GGA-PBEsol gives pseudomorphic Pt on monolayer MoS2 (remark: the same calculation in r2SCAN+rVV10 missed its lab check on wetting) an energy per atom to add monolayer 1 from the unstrained bulk metal (negative if it wets) of 1.91 eV, an energy per atom to add monolayer 2 from the unstrained bulk metal of 0.31 eV, an energy per atom to add monolayer 3 from the unstrained bulk metal of 0.22 eV and a change in surface energy from the first monolayer, against the bulk metal of 3.58 J/m². r2SCAN meta-GGA predicts that v_O-mediated F_O diffusion in rutile SnO₂ in P4₂/mnm (path: the lowest for long-range travel, charge +3) (remark: the pair may not be bound; a rival form or path lies close; not checked against measurements) has a migration barrier at a hydrostatic volume change of -1.5% of 1.487 eV, a migration barrier at a hydrostatic volume change of +1.5% of 1.502 eV, a migration barrier at -2% biaxial strain in the (001) plane of 1.448 eV, a migration barrier at +2% biaxial strain in the (001) plane of 1.520 eV, a migration barrier at -1% strain under uniaxial stress along [100] in the most favourable orientation of 1.442 eV and a migration barrier at +1% strain under uniaxial stress along [100] in the most favourable orientation of 1.450 eV. RPBE predicts that S-segregated Cu(111)/3C-SiC(1̄1̄1̄) coincidence interface, C-terminated (0.72 nm² of interface per solute atom, surface cell ratio 13:9, relative rotation 13.9°, residual SiC strain -1.4% / -1.4%) (remark: the same calculation in r2SCAN missed its lab check; an idealized interface, with no sites tried inside the SiC) has a Rice-Wang change in the work of separation per solute atom (negative if embrittling) (solute on the Cu fracture surface) of -1.03 eV. HSE06 ΔSCF on r²SCAN geometries predicts that an O atom (neighbours Zn at 1.94 Å (which has 3 O), Zn at 1.97 Å (4 O), Zn at 1.99 Å (4 O), Zn at 2.00 Å (4 O); 3.18 Å from the defect) at an O vacancy (charge 0; the missing O was bonded to 1 In, 1 Ga and 2 Zn; nearest metals Ga at 1.8 Å, Zn at 1.9 Å, Zn at 2.4 Å, In at 2.5 Å and In at 3.4 Å) in amorphous multicomponent oxide with In, Ga and Zn cations in a mole ratio of 3:1:2 (remark: not checked against measurements; a learned potential made the glass) has a core-level O 1s binding-energy shift (relative to its element's mean in the defect-free film) of 0.20 eV. LC-ωPBE-D3(BJ)/SMD//B3LYP-D4 with no outer waters predicts that the aqueous conversion of [Ce(C2O4)2(H2O)4]⁻ (dodecahedral, doublet, ligand bound by 4 carboxyl O) to [Ce(C2O4)2(H2O)3]⁻ (capped octahedral, doublet, ligand bound by 4 carboxyl O) (balanced by liquid water; ligand, in any protonation state: oxalate) (remark: not checked against measurements) has a standard Gibbs energy change at 25 °C of -3.9 kJ/mol. B3LYP-D4/C-PCM with no outer waters gives [Zr(C₃H₆NO₂)(OH)₃(H₂O)](aq) (distorted octahedral, singlet, ligand bound by 1 amine N and 1 carboxyl O; ligand, in any protonation state: L-alaninate) a O-H bond length of the most positive H of 0.971 Å, a zero-point energy of 413.0 kJ/mol and a coordination number of Zr of 6. harmonic transition-state theory on r²SCAN+rVV10//rev-vdW-DF2 predicts that the reaction Al(N(CH3)2)3* → Al(N(CH3)2)2* + N(CH3)2* on Al-terminated Al3Ta(110) (remark: the same calculation in rev-vdW-DF2 missed its lab check on barriers) has a log10 of the forward rate constant in s⁻¹ (200 °C) of 4.2, a log10 of the forward rate constant in s⁻¹ (300 °C) of 5.6, a log10 of the forward rate constant in s⁻¹ (400 °C) of 6.7, a log10 of the backward rate constant in s⁻¹ (300 °C, per site at unit coverages) of 4.9 and a log10 of the reaction probability per collision from the gas (300 °C) of 0.0. ωB97M-V//r²SCAN+rVV10 predicts that CH₄ on β-Si₃N₄(0001) with 6.0 F and 6.0 NH per nm² (molecular adsorption, coverage 0.67 nm⁻²) (remark: not checked against measurements) has an adsorption energy (negative if bound) of -0.19 eV.